Within r²SCAN+rVV10, aluminum bismuth antimonide (Al<sub>2</sub>BiSb) [I-42d] is found to have a κ<sub>ph</sub>,a (300 K, r2SCAN BTE) of 19.00 W m⁻¹ K⁻¹, a lattice thermal conductivity along the b axis at 300 K (BTE, r2SCAN) of 19.00 W m⁻¹ K⁻¹, a lattice thermal conductivity along [001] at 300 K obtained by solving the BTE with r2SCAN force constants of 16.86 W m⁻¹ K⁻¹, a cutoff MFP giving half of the total lattice thermal conductivity at 300 K by the BTE with the r2SCAN meta-GGA of 318.2 nm, a lattice contribution to the thermal conductivity at 300 K (directional average, single isotope per element, r2SCAN + BTE) of 18.39 W m⁻¹ K⁻¹ and a τ<sub>4ph</sub>⁻¹/τ<sub>tot</sub>⁻¹ for heat-carrying modes (r2SCAN-BTE, T = 300 K) of 14.8 %. Mg4Hf3Zr9C3N13 [R3m] was studied in r2SCAN meta-GGA, where its second-highest principal plasma energy divided by the highest equals 1, its solar absorptivity of a planar surface equals 52 %, its T<sub>vis</sub> (daylight, 200 nm thick film) equals 8 %, its plasmonic FOM (−Re ε/Im ε) at 555 nm equals 0.00, its optical reflectivity at a wavelength of 555 nm equals 9 % and its reflectance contrast between polarisations at 555 nm equals 0 points. half-Heusler ZrNiGe [F-43m] was studied in DFT (PBEsol), where its bulk modulus K equals 152 GPa. Within r2SCAN meta-GGA, rubidium manganese oxide (RbMn<sub>4</sub>O<sub>8</sub>) [P2/m] (remark: the magnetic order is undecided) is found to have a magnetic moment of 0.08 Bohr magnetons per atom.